First-principles data

When KTaS5 (potassium tantalum sulfide) (No. 14) is calculated with r2SCAN, the bulk over shear modulus is 2.03, the longitudinal sound speed is 2.96 km/s, the transverse sound speed is 1.62 km/s, the mean sound speed is 1.80 km/s, the Debye temperature is 186 K and the minimum lattice thermal conductivity is 0.42 W/(m K).

When Ga2AlTe3 (C2/m) is calculated with r²SCAN+rVV10, the bulk over shear modulus is 1.67, the longitudinal sound speed is 2.88 km/s, the transverse sound speed is 1.66 km/s, the mean sound speed is 1.85 km/s, the Debye temperature is 175 K and the minimum lattice thermal conductivity is 0.35 W/(m K).

When Ca2YCu (P4mm) is calculated with r2SCAN (remark: metallic, and in good metals electrons carry most of the heat), the bulk over shear modulus is 1.66, the longitudinal sound speed is 4.23 km/s, the transverse sound speed is 2.44 km/s, the mean sound speed is 2.71 km/s, the Debye temperature is 258 K and the minimum lattice thermal conductivity is 0.52 W/(m K).

When the Fe-Pt-Al compound FePtAl2 (No. 123) is calculated with r2SCAN (remark: metallic, and in good metals electrons carry most of the heat), the bulk over shear modulus is 2.17, the longitudinal sound speed is 5.47 km/s, the transverse sound speed is 2.92 km/s, the mean sound speed is 3.26 km/s, the Debye temperature is 408 K and the minimum lattice thermal conductivity is 1.1 W/(m K).